Computed values

r²SCAN+rVV10 predicts that a C atom (in C6H17HfN2O; bonded to 3 H and N; one of 2 alike) of the adsorbed product of the step O-Hf(NEtMe)3* + H2O → O-Hf(NEtMe)2(OH)* + HNEtMe (earlier: Hf(NEtMe)4 binds at O-H and loses NEtMe as HNEtMe) on am-HfO2 with a surface OH concentration of 6.7 per nm² (surface coverage 0.84 nm⁻²) (remark: one small patch, and a learned potential made the glass; the product may have lower forms) has a minimum bond distance r_min(C–H) of 1.09 Å, a longest C–H bond of 1.10 Å, a length of the C–N bond of 1.45 Å and a height z (z = 0 at the top heavy atom of the adsorbate-free surface) of 1.9 Å. HISS gives Au on Al's site in alpha-Al2O3 (space group R-3c) (net spin 1 μB at charge -1 and 0 μB at charge -2) (remark: from an extrapolated curve; such barriers missed their lab check, and real ones can be far lower) a height of the crossing point above the initial-state minimum in the configuration coordinate diagram, hole capture at q = -2 of 2.31 eV. r²SCAN predicts that a Zn atom (bonded to 4 O; 3.96 Å from the defect) at an O vacancy (charge +2; the missing O was bonded to 3 In; nearest metals In at 2.0 Å, In at 2.5 Å, In at 3.4 Å, In at 3.5 Å and In at 3.7 Å) in non-crystalline In-Zn oxide of metal composition In:Zn = 2:1 (remark: not checked against measurements; a learned potential made the glass; without the cell's charged background, about 0.2 eV higher per unit of positive charge; with the core hole its sign may differ) has a Zn 1s binding energy shift in the initial-state approximation, relative to the Zn mean in the pristine film of 0.20 eV and an initial-state Zn 1s core-level binding energy shift relative to the same atom in the defect-free structure of 0.21 eV. PBE0-D3(BJ)/SMD//B3LYP-D4 predicts that the aqueous oxidation of the Si-Sn bond of SiH3-SnH3 (a cluster model of SiGeSn) by peracetic acid (3 further explicit waters, etchant at 1 mol/L, multistep oxidation) (remark: this method missed its lab check) has a free energy of the pre-reaction complex with respect to the isolated reactants at 25 °C of 24.1 kJ/mol, a free energy ΔG of the reaction intermediate referenced to infinitely separated reactants (adduct, 25 °C) of 80.5 kJ/mol, a Gibbs free energy of TS2 (Sn–O bond formation, Si–Sn and O–O bond cleavage, H transfer) relative to the separated reactants at 25 °C of 95.1 kJ/mol and a relative free energy of the product complex (PC) at 25 °C, with the sum of the isolated reactants set to zero of -385.5 kJ/mol. RPBE//r²SCAN+rVV10 gives the etch step (*Ge)(*GeH)2GeH + I(g) → (*Ge)(*GeH)2Ge• + HI(g) (I• taking H) on Ge(110), with one H on each top Ge atom (1.36 nm² cell) (remark: r2SCAN+rVV10 missed its lab check on barriers; a barrierless path may exist; a lower path may exist; no saddle was found; semilocal DFT tends to lower or remove radicals' barriers) a forward barrier from the adsorbed state of 0.05 eV. rev-vdW-DF2 gives the band of the antisymmetric N-H stretch of weakly hydrogen-bonded NH2 bonded to Si (one mode per cell) at the reacting site after the step N-H* + N-Hf(NH2)3* → (N)2Hf(NH2)2* + NH3 (earlier: HfCl4 binds at N-H and loses Cl as HCl, then NH3 replaces the grafted group's Cl with NH2, releasing HCl (three times)) on β-Si3N4(0001) with 6.0 NH2/nm² and 6.0 NH/nm² (1.5 nm² supercell) (remark: the product may have lower forms) an avg. bond length (stretching bonds) of 1.020 Å. HSE06 on r²SCAN geometries predicts that a Zn atom (bonded to 5 O; 3.79 Å from the defect) at interstitial H (charge -1; as H on metal; nearest metals In at 1.8 Å, Zn at 1.8 Å, Zn at 2.8 Å, Zn at 2.9 Å and Zn at 3.0 Å) in non-crystalline In-Zn oxide of metal composition In:Zn = 1:5 (remark: such values missed their lab check; a learned potential made the glass; usually not the lowest form at this charge) has a ⁶⁷Zn quadrupole coupling C_Q (eQV_zz/h) of 33.6 MHz. r²SCAN+rVV10 predicts that a 5-atom Al cluster on bare GaN(10-10) (lowest form found, unreacted with the surface) (remark: this method missed its lab check; the intact adatom is only metastable) has an average adatom–adatom binding energy per atom of the cluster, isolated-adatom reference (positive = attractive) of 0.65 eV. transition-state theory on PBEsol with r²SCAN+rVV10's prefactor gives Ir_1 on Re(0001) (remark: the same calculation in r2SCAN+rVV10 missed its lab check on barriers) a hopping rate per path in the easiest direction at 25 °C of 1.7 s⁻¹, a hopping rate per path in the easiest direction at 100 °C of 490 s⁻¹, a hopping rate per path in the easiest direction at 250 °C of 310000 s⁻¹ and a hopping rate per path in the easiest direction at 400 °C of 1.1e+07 s⁻¹. ωB97M-V//ωB97X-D3(BJ) predicts that the protolytic elimination of HF from GaClF2 + HCl to form GaCl2F in the gas phase has an Eckart tunneling coefficient of the highest-lying transition state at 100 °C of 1, an Eckart tunneling coefficient of the highest-lying transition state at 200 °C of 1, an Eckart tunneling coefficient of the highest-lying transition state at 300 °C of 1 and an Eckart tunneling coefficient of the highest-lying transition state at 400 °C of 1. r²SCAN gives Al on Ti's site next to interstitial H in rutile TiO2 (space group P42/mnm) (charge 0, C1 symmetry, atom: the defect's Al, with 6 O and 1 H as neighbours) (remark: the perfect host has unstable modes in r2SCAN) a highest single-atom vibrational wavenumber with all other atoms frozen of 457 cm-1, a single-atom vibrational frequency along the axis of intermediate stiffness with all other atoms frozen of 388 cm-1 and an Einstein wavenumber along the softest principal axis (all other atoms fixed) of 355 cm-1. r²SCAN gives an O atom (bonded to 3 Ga; 3.26 Å from the defect) at an O vacancy (charge +2; the missing O was bonded to 2 Ga and 1 Zn; nearest metals Ga at 1.8 Å, Zn at 2.4 Å, Ga at 2.5 Å, Ga at 3.2 Å and Ga at 3.5 Å) in non-crystalline Ga-Zn oxide of metal composition Ga:Zn = 5:1 (remark: not checked against measurements; a learned potential made the glass; without the cell's charged background, about 0.2 eV higher per unit of positive charge; with the core hole its sign may differ) an O 1s binding energy shift in the initial-state approximation, relative to the O mean in the pristine film of 0.02 eV and an initial-state O 1s core-level binding energy shift relative to the same atom in the defect-free structure of -0.19 eV.